Calculated properties

According to HSE06, S on O's site next to S on O's site in monoclinic HfO2 in P21/c (charge -1, spin 1/2, on the O site with 3 Hf at a mean 2.08 Å and the O site with 3 Hf at a mean 2.08 Å, about C1 symmetry, nucleus: O with 4 Hf at 2.11 to 2.26 Å, 2.11 Å from the atom with the most spin) has a ¹⁷O isotropic hyperfine coupling constant of -4.94 MHz, an anisotropic part b of the ¹⁷O hyperfine interaction (A∥ = a_iso + 2b) of -6.70 MHz, a quadrupolar coupling constant χ of oxygen-17 of 0.54 MHz, an asymmetry of the EFG tensor of 0.35, a spin-up minus spin-down electron count in the atom's Voronoi cell of 0.084 electrons and an integrated s spin density inside the atomic PAW sphere of 0.001 electrons.

At the DD-PBE0 on HSE06 geometries level, a Nb dopant on a Zr site in m-zirconium oxide (charge 0, spin 1/2, about C1 symmetry, nucleus: O with 1 Nb at 2.00 Å and 2 Zr at 2.10 to 2.15 Å, 2.0 Å from the atom with the most spin) shows a ¹⁷O isotropic hyperfine coupling constant of 4.00 MHz, an anisotropic part b of the ¹⁷O hyperfine interaction (A∥ = a_iso + 2b) of -3.61 MHz and a spin-up minus spin-down electron count in the atom's Voronoi cell of 0.026 electrons.

According to DD-PBE0 on HSE06 geometries, Ga on In's site next to interstitial F in bixbyite In2O3 in Ia-3 (charge 0, spin 1/2, on the In site with 6 O at a mean 2.18 Å, about C1 symmetry, nucleus: O with 1 Ga at 2.12 Å and 3 In at 2.16 to 2.21 Å, 2.49 Å from the atom with the most spin) has a ¹⁷O isotropic hyperfine coupling constant of -23.5 MHz, an anisotropic part b of the ¹⁷O hyperfine interaction (A∥ = a_iso + 2b) of -17.9 MHz, a quadrupolar coupling constant χ of oxygen-17 of -0.86 MHz and a spin-up minus spin-down electron count in the atom's Voronoi cell of 0.103 electrons.

At the HSE06 level, an Al dopant on a La site paired with the O self-interstitial in A-lanthanum(III) oxide (charge +1, spin 1/2, about C1 symmetry, nucleus: O with 1 O at 1.34 Å and 5 La at 2.69 to 3.00 Å, 1.34 Å from the atom with the most spin) shows a ¹⁷O isotropic hyperfine coupling constant of -28.1 MHz, an anisotropic part b of the ¹⁷O hyperfine interaction (A∥ = a_iso + 2b) of -53.6 MHz, a quadrupolar coupling constant χ of oxygen-17 of -15.2 MHz, an asymmetry of the EFG tensor of 0.71, a spin-up minus spin-down electron count in the atom's Voronoi cell of 0.294 electrons and an integrated s spin density inside the atomic PAW sphere of 0.005 electrons.

According to r2SCAN on HSE06 geometries, Hf on Al's site next to interstitial H in θ-Al2O3 in C2/m (charge -1, spin 1/2, on the Al site with 6 O at a mean 1.93 Å, about Cs symmetry, nucleus: O with 3 Al at 1.86 to 1.94 Å and 1 Hf at 2.10 Å, 2.1 Å from the atom with the most spin) (remark: in a test radical the isotropic part was over 25% off the all-electron value) has a ¹⁷O isotropic hyperfine coupling constant of -64.3 MHz and an anisotropic part b of the ¹⁷O hyperfine interaction (A∥ = a_iso + 2b) of -11.7 MHz.

At the HSE06 level, N on O's site next to S on O's site in wurtzite ZnO in P63mc (charge 0, spin 1/2, about Cs symmetry, nucleus: O with 4 Zn at 1.97 to 1.99 Å, 3.13 Å from the atom with the most spin, mean of 2 alike) shows a ¹⁷O isotropic hyperfine coupling constant of -9.48 MHz, an anisotropic part b of the ¹⁷O hyperfine interaction (A∥ = a_iso + 2b) of -4.90 MHz, a quadrupolar coupling constant χ of oxygen-17 of -0.21 MHz, an asymmetry of the EFG tensor of 0.50, a spin-up minus spin-down electron count in the atom's Voronoi cell of 0.027 electrons and an integrated s spin density inside the atomic PAW sphere of 0.001 electrons.

According to r2SCAN on HSE06 geometries, a Si-on-Hf antisite defect paired with a Si-on-Hf antisite defect in hafnon (hafnium(IV) silicate) (charge -1, spin 1/2, about C1 symmetry, nucleus: O with 2 Si at 1.60 to 1.63 Å, 2.75 Å from the atom with the most spin) (remark: this charge is never the stable one; in a test radical the isotropic part was over 25% off the all-electron value) has a ¹⁷O isotropic hyperfine coupling constant of -72.5 MHz and an anisotropic part b of the ¹⁷O hyperfine interaction (A∥ = a_iso + 2b) of -6.87 MHz.

According to PBEsol on HSE06 geometries, Mn on Sn's site in rutile SnO2 in P42/mnm (charge +1, spin 2, about C2v symmetry, nucleus: O with 1 Mn at 1.92 Å and 2 Sn at 2.09 to 2.11 Å, 1.92 Å from the atom with the most spin, mean of 4 alike) has a ¹⁷O isotropic hyperfine coupling constant of -0.79 MHz, an anisotropic part b of the ¹⁷O hyperfine interaction (A∥ = a_iso + 2b) of -4.42 MHz, a quadrupolar coupling constant χ of oxygen-17 of 5.53 MHz and a spin-up minus spin-down electron count in the atom's Voronoi cell of 0.090 electrons.

According to DD-PBE0 on HSE06 geometries, a Ni dopant on a Mg site in B1 magnesium monoxide (charge -1, spin 1/2, about D2h symmetry, nucleus: O with 5 Mg at 1.99 to 2.09 Å and 1 Ni at 2.23 Å, 2.23 Å from the atom with the most spin, mean of 2 alike) has a ¹⁷O isotropic hyperfine coupling constant of -9.53 MHz, an anisotropic part b of the ¹⁷O hyperfine interaction (A∥ = a_iso + 2b) of -2.42 MHz, a quadrupolar coupling constant χ of oxygen-17 of -0.17 MHz and a spin-up minus spin-down electron count in the atom's Voronoi cell of 0.006 electrons.

At the r2SCAN on HSE06 geometries level, an As dopant on a Si site paired with a Ga dopant on a Si site in α-quartz silicon(IV) oxide in P3221, no. 154 (charge +1, spin 1/2, about C1 symmetry, nucleus: O with 2 Si at 1.59 to 1.64 Å, 2.54 Å from the atom with the most spin) (remark: HSE06, which gave the structure, may spread the hole too far; in a test radical the isotropic part was over 25% off the all-electron value) shows a ¹⁷O isotropic hyperfine coupling constant of -6.24 MHz and an anisotropic part b of the ¹⁷O hyperfine interaction (A∥ = a_iso + 2b) of -12.9 MHz.

According to r2SCAN on HSE06 geometries, F on O's site next to interstitial H in ZrSiO4 in I41/amd (charge -1, spin 1/2, about C1 symmetry, nucleus: O with 1 Si at 1.61 Å and 2 Zr at 2.19 Å, 2.19 Å from the atom with the most spin, the higher in isotropic coupling's size of 2 such) (remark: in a test radical the isotropic part was over 25% off the all-electron value) has a ¹⁷O isotropic hyperfine coupling constant of 0.69 MHz and an anisotropic part b of the ¹⁷O hyperfine interaction (A∥ = a_iso + 2b) of -1.04 MHz.

At the DD-PBE0 on HSE06 geometries level, a Be dopant on a Ga site paired with a Fe dopant on a Ga site in β-gallia (charge -1, spin 5/2, on the Ga site with 4 O at a mean 1.84 Å and the Ga site with 6 O at a mean 2.00 Å, about C1 symmetry, nucleus: O with 1 Be at 1.69 Å, 1 Fe at 1.91 Å and 1 Ga at 1.93 Å, 1.91 Å from the atom with the most spin) shows a ¹⁷O isotropic hyperfine coupling constant of -12.7 MHz, an anisotropic part b of the ¹⁷O hyperfine interaction (A∥ = a_iso + 2b) of -2.55 MHz, a quadrupolar coupling constant χ of oxygen-17 of 3.46 MHz and a spin-up minus spin-down electron count in the atom's Voronoi cell of 0.194 electrons.